First-principles data

When CdZnPN3 (space group P21) is calculated with HSEsol, the volume per atom is 11.2 Å³/atom.

We ran r2SCAN on BeSi2B2 (space group P-4m2) and found that its volume per atom is 10.7 Å³/atom.

When KIrO4 (space group I41/a) is calculated with r2SCAN, the ρ is 4.81 g/cm^3, the decomposition energy (negative if stable) is 102 meV/atom and the energy of cohesion is 4.15 eV per atom.

We ran r2SCAN+rVV10 on YbZn2Sb2 (space group P-3m1) and found that its magnetic moment is 0.00 Bohr magnetons per atom.

We ran r2SCAN on Li3VO4 (space group I-42m) and found that its ρ is 2.69 g/cm^3, its decomposition energy (negative if stable) is 17 meV/atom and its energy of cohesion is 5.13 eV per atom.

We ran r2SCAN on LaZrSn (space group I4/mmm) and found that its magnetic moment is 0.61 Bohr magnetons per atom.

When K2FeBr4 (space group P-1) is calculated with r2SCAN+U, the volume per atom is 34.2 Å³/atom.

We ran r2SCAN+U on Al2VO4(PO4) (space group C2) and found that its volume per atom is 16.6 Å³/atom.

When PtSi4P2 (space group C2/m) is calculated with HSE06, the ρ is 5.07 g/cm^3.

We ran r2SCAN+rVV10 on MgCrV2O6 (space group R3) and found that its magnetic moment is 0.00 Bohr magnetons per atom.

When CsCu3Se2 (space group P-3m1) is calculated with r2SCAN (remark: the crystal is unstable), the −ΔE_rxn for O2 uptake is 3.26 eV per molecule.

We ran an optimally tuned hybrid (PBE-based) on BaHg(CO3)2 (space group P21/c) and found that its optimally tuned short-range exact-exchange fraction is 34.4 % and its Wannier spread Ω of the orbital used for tuning is 1.78 Å².

When ScNbAl4 (space group F-43m) is calculated with r2SCAN, the formation enthalpy is -0.47 eV per atom.

We ran r2SCAN on Li3ScO3 (space group P63/mcm) and found that its formation enthalpy is -2.52 eV per atom.

When Li4MgSe3 (space group Imm2) is calculated with r2SCAN, the electronic part of the relative permittivity at the r²SCAN level is 3.99.

When NaVH4 (space group P4/mmm) is calculated with r2SCAN, the volume per atom is 8.3 Å³/atom.

We ran r2SCAN+rVV10 on Ge2AsTe (space group R-3m) and found that its ρ is 5.56 g/cm^3, its decomposition energy (negative if stable) is 36 meV/atom, its energy of cohesion is 3.45 eV per atom and its Fermi-level density of states is 0.10 per eV per atom.

We ran r2SCAN on Hf2FeBe3 (space group P63/mmc) and found that its ρ is 9.29 g/cm^3, its decomposition energy (negative if stable) is 98 meV/atom, its energy of cohesion is 4.91 eV per atom and its Fermi-level density of states is 0.65 per eV per atom.

When Rb2Pt3O8 (space group C2/m) is calculated with r2SCAN+rVV10, the ρ is 7.12 g/cm^3, the decomposition energy (negative if stable) is 1 meV/atom, the energy of cohesion is 4.21 eV per atom and the Fermi-level density of states is 0.08 per eV per atom.

We ran HSE06 on PtI3Cl (space group I-4) and found that its calculated min. direct gap is 0.85 eV.

When KCrF4 (space group P4/mbm) is calculated with r2SCAN+U, the magnetic moment is 0.00 Bohr magnetons per atom.

We ran HSE06 on MgTi2O4 (space group Fd-3m) and found that its calculated min. direct gap is 2.00 eV.

We ran r2SCAN+rVV10 on AgLaOTe (space group P4/nmm) and found that its formation enthalpy is -2.13 eV per atom.

When CsFeO2 (space group Pnma) is calculated with r2SCAN+U, the ρ is 4.86 g/cm^3.